First-principles data

r²SCAN+rVV10 gives a surface Ta atom (bonded to H and 5 N; 0.6 Å below the adsorbate-free surface's top heavy atom; one of 3 alike) beside intact adsorbed Si2H6 on bare, distorted (100) surface of cubic TaN (0.65 nm⁻² coverage) (remark: the thin slab distorts; the surface is metastable, as it has a lower form; at best metastable, as a reacted form is lower) an interatomic distance between bonded Ta and H atoms of 1.99 Å, a smallest bond length d(Ta–N) of 2.15 Å and a Ta-N bond length (max) of 2.37 Å.